1. tin monosulfide in Cmc2<sub>1</sub>, (001) plane strained biaxially by -3%: r2SCANh calculated band gap 1.6 eV; vs experiment: unstrained SnS (orthorhombic distorted rocksalt): band gap = 1.1 eV
2. K4ZnSb2 in R-3m, +2% biaxial strain in the (10-10) plane, other dimensions held: DFT-r2SCAN calculated smallest direct gap 1.223 eV
3. tetrataenite (NiFe), -1.5% [100] uniaxial strain: DFT-r2SCAN density of states within about 0.2 eV of the Fermi level 0.608 states/eV per atom, spin polarisation near the Fermi level -52.24 %, largest spin moment on one atom 2.947 μB; vs experiment: unstrained Fe0.5Ni0.5 (alloy, Fm-3m): ordered moment = 2.54 μB (single crystal, for Fe, 300 K, disordered, neutron scattering)
4. A15 tungsten: EAM (force field) (remark: without LO-TO splitting) top optical phonon 183 cm-1
5. SnGeSi<sub>6</sub> in Pmm2, [010]–[001] shear strain: +3%: DFT-HSE06 (remark: without LO-TO splitting) top optical phonon 498 cm-1
6. Y<sub>2</sub>IrSi<sub>2</sub> in P4/mbm: r2SCAN+rVV10 density of states within about 0.2 eV of the Fermi level 0.468 states/eV per atom
7. NiCuTe in F-43m: DFT-r2SCAN lowest optical phonon at the zone centre (negative if imaginary) 117.4 cm⁻¹
8. SrCaAu2 in Fm-3m: DFT-PBEsol bulk modulus 51 GPa